{"compound": "monoclinic lutetium copper indium oxide LuCu3In2O6", "space_group": "C2/m, monoclinic", "method": "r2SCAN+U", "density [g/cm^3]": 6.83, "formation energy ΔEcp relative to the most competing phases [meV/atom]": 33}
{"compound": "triclinic samarium zirconium oxide Sm2Zr3O9", "space_group": "P-1, triclinic", "method": "r²SCAN", "density [g/cm^3]": 6.62, "formation energy ΔEcp relative to the most competing phases [meV/atom]": 27}
{"compound": "tetragonal aluminum titanium niobium nitride AlTi2Nb2N5", "space_group": "I4/mmm, tetragonal", "method": "r²SCAN", "density [g/cm^3]": 6.38, "formation energy ΔEcp relative to the most competing phases [meV/atom]": 185, "cohesive energy (E_coh) [eV atom⁻¹]": 6.43, "density of states at the Fermi level [per eV per atom]": 0.29}
{"compound": "FeSe2", "space_group": "Pa-3", "method": "r²SCAN", "density [g/cm^3]": 7.39, "formation energy ΔEcp relative to the most competing phases [meV/atom]": 52, "cohesive energy (E_coh) [eV atom⁻¹]": 3.51, "observed": "density = 7.34 g/cm³ (dzharkenite, pyrite type, from X-ray cell)"}
{"compound": "monoclinic manganese iron carbide Mn2FeC", "space_group": "P21/c, monoclinic", "method": "r²SCAN", "density [g/cm^3]": 7.16, "formation energy ΔEcp relative to the most competing phases [meV/atom]": 121, "cohesive energy (E_coh) [eV atom⁻¹]": 4.62, "density of states at the Fermi level [per eV per atom]": 0.49}
{"compound": "InGaSb2", "space_group": "I-42d", "method": "r2SCAN+rVV10", "density [g/cm^3]": 5.66, "formation energy ΔEcp relative to the most competing phases [meV/atom]": 5, "cohesive energy (E_coh) [eV atom⁻¹]": 3.02}
{"compound": "orthorhombic RuAlSbS2", "space_group": "Pca21, orthorhombic", "method": "r2SCAN+rVV10", "density [g/cm^3]": 5.63, "formation energy ΔEcp relative to the most competing phases [meV/atom]": 161, "cohesive energy (E_coh) [eV atom⁻¹]": 4.56}
{"compound": "ThGe", "space_group": "Fm-3m", "method": "r²SCAN", "density [g/cm^3]": 8.95, "formation energy ΔEcp relative to the most competing phases [meV/atom]": -153, "cohesive energy (E_coh) [eV atom⁻¹]": 5.82, "density of states at the Fermi level [per eV per atom]": 0.24, "observed": "density = 9.17 g/cm³ (theoretical)"}
{"compound": "Na6Ho8O12(O2)3", "space_group": "P21/c", "method": "r2SCAN0", "density [g/cm^3]": 6.83, "formation energy ΔEcp relative to the most competing phases [meV/atom]": 102}
{"compound": "BeSiSb2", "space_group": "I-42d", "method": "r²SCAN", "density [g/cm^3]": 4.74, "formation energy ΔEcp relative to the most competing phases [meV/atom]": 34, "cohesive energy (E_coh) [eV atom⁻¹]": 3.36}
{"compound": "orthorhombic intermetallic NbCuGaAl", "space_group": "Pmmm, orthorhombic", "method": "r²SCAN", "density [g/cm^3]": 7.16, "formation energy ΔEcp relative to the most competing phases [meV/atom]": 29, "cohesive energy (E_coh) [eV atom⁻¹]": 4.55, "density of states at the Fermi level [per eV per atom]": 0.22}
{"compound": "hexagonal titanium tin carbide Ti4SnC3", "space_group": "P63/mmc, hexagonal", "method": "GGA-PBEsol", "density [g/cm^3]": 5.89, "formation energy ΔEcp relative to the most competing phases [meV/atom]": 2, "density of states at the Fermi level [per eV per atom]": 0.32}
{"compound": "rhombohedral cobalt zinc thallium antimonide Co3ZnTlSb12", "space_group": "R-3, rhombohedral", "method": "r²SCAN", "density [g/cm^3]": 7.89, "cohesive energy (E_coh) [eV atom⁻¹]": 2.87, "density of states at the Fermi level [per eV per atom]": 0.439}
{"compound": "Lu3HfN4", "space_group": "Pm-3m", "method": "r²SCAN", "density [g/cm^3]": 12.42, "formation energy ΔEcp relative to the most competing phases [meV/atom]": 26, "cohesive energy (E_coh) [eV atom⁻¹]": 6.85, "density of states at the Fermi level [per eV per atom]": 0.12}
{"compound": "Ba3SrZr4O12", "space_group": "P42/nmc", "method": "r²SCAN", "density [g/cm^3]": 5.99, "cohesive energy (E_coh) [eV atom⁻¹]": 6.81}
{"compound": "tetragonal SnAl2GaIr8Sc4", "space_group": "P4/mmm, tetragonal", "method": "GGA-PBEsol", "density [g/cm^3]": 13.42, "formation energy ΔEcp relative to the most competing phases [meV/atom]": 14, "density of states at the Fermi level [per eV per atom]": 0.31}
{"compound": "monoclinic Al2Ga2Au3CuTe8", "space_group": "P2/m, monoclinic", "method": "r²SCAN", "density [g/cm^3]": 6.37, "formation energy ΔEcp relative to the most competing phases [meV/atom]": 37, "cohesive energy (E_coh) [eV atom⁻¹]": 3.14}
{"compound": "rhombohedral Pd5Mg3Li13Ge5Te3", "space_group": "R3m, rhombohedral", "method": "r2SCAN+rVV10", "density [g/cm^3]": 4.94, "formation energy ΔEcp relative to the most competing phases [meV/atom]": 41, "cohesive energy (E_coh) [eV atom⁻¹]": 3.34, "density of states at the Fermi level [per eV per atom]": 0.23}
{"compound": "cubic intermetallic In3Sn", "space_group": "Pm-3m, cubic", "method": "GGA-PBEsol", "density [g/cm^3]": 7.45, "formation energy ΔEcp relative to the most competing phases [meV/atom]": 11, "density of states at the Fermi level [per eV per atom]": 0.49}
{"compound": "tetragonal indium tin telluride InSn5Te4", "space_group": "I4/mmm, tetragonal", "method": "r²SCAN", "density [g/cm^3]": 6.48, "formation energy ΔEcp relative to the most competing phases [meV/atom]": 91, "cohesive energy (E_coh) [eV atom⁻¹]": 2.94, "density of states at the Fermi level [per eV per atom]": 0.44}
{"compound": "tetragonal Cd4Se3S", "space_group": "I-42m, tetragonal", "method": "r²SCAN", "density [g/cm^3]": 5.34, "formation energy ΔEcp relative to the most competing phases [meV/atom]": 4, "cohesive energy (E_coh) [eV atom⁻¹]": 2.62}
{"compound": "monoclinic copper beryllium telluride Cu2Be13Te14", "space_group": "Pm, monoclinic", "method": "r2SCAN+rVV10", "density [g/cm^3]": 5.26, "formation energy ΔEcp relative to the most competing phases [meV/atom]": 29, "cohesive energy (E_coh) [eV atom⁻¹]": 3.63}
{"compound": "tetragonal calcium zinc germanide CaZn2Ge2", "space_group": "I4/mmm, tetragonal", "method": "r²SCAN", "density [g/cm^3]": 5.47, "cohesive energy (E_coh) [eV atom⁻¹]": 2.93, "density of states at the Fermi level [per eV per atom]": 0.206}
{"compound": "tetragonal thallium indium aluminum arsenide TlInAl2As4", "space_group": "I-4, tetragonal", "method": "r2SCAN+rVV10", "density [g/cm^3]": 5.46, "formation energy ΔEcp relative to the most competing phases [meV/atom]": 32, "cohesive energy (E_coh) [eV atom⁻¹]": 3.46}
{"compound": "Lu4HfTi3O14", "space_group": "Cc", "method": "r2SCAN+U", "density [g/cm^3]": 7.92}
{"compound": "tetragonal yttrium nickel zinc silicide YNiZnSi2", "space_group": "I-4m2, tetragonal", "method": "GGA-PBEsol", "density [g/cm^3]": 5.83, "density of states at the Fermi level [per eV per atom]": 0.22}
{"compound": "hexagonal vanadium disilicide", "method": "r²SCAN", "density [g/cm^3]": 4.75, "formation energy ΔEcp relative to the most competing phases [meV/atom]": -115, "cohesive energy (E_coh) [eV atom⁻¹]": 5.13, "density of states at the Fermi level [per eV per atom]": 0.52, "observed": "density = 4.7 g/cm³ (hexagonal)"}
{"compound": "orthorhombic copper manganese telluride CuMn2Te3", "space_group": "Imm2, orthorhombic", "method": "r²SCAN", "density [g/cm^3]": 5.30, "formation energy ΔEcp relative to the most competing phases [meV/atom]": 55, "cohesive energy (E_coh) [eV atom⁻¹]": 3.24, "density of states at the Fermi level [per eV per atom]": 0.35}
{"compound": "perovskite calcium hafnate", "method": "r²SCAN", "density [g/cm^3]": 6.98, "formation energy ΔEcp relative to the most competing phases [meV/atom]": -38, "cohesive energy (E_coh) [eV atom⁻¹]": 7.05}
{"compound": "Pd4Cu3H3", "space_group": "I4mm", "method": "r2SCAN+rVV10", "density [g/cm^3]": 10.26, "formation energy ΔEcp relative to the most competing phases [meV/atom]": 26, "cohesive energy (E_coh) [eV atom⁻¹]": 3.80, "density of states at the Fermi level [per eV per atom]": 0.22}
{"compound": "rhombohedral Ge7AsTe6", "space_group": "R-3, rhombohedral", "method": "revTPSS", "density [g/cm^3]": 6.44, "density of states at the Fermi level [per eV per atom]": 0.40}
{"compound": "orthorhombic RhOBr", "space_group": "Pmmn, orthorhombic", "method": "optB86b-vdW", "density [g/cm^3]": 6.17, "formation energy ΔEcp relative to the most competing phases [meV/atom]": 138, "density of states at the Fermi level [per eV per atom]": 0.09}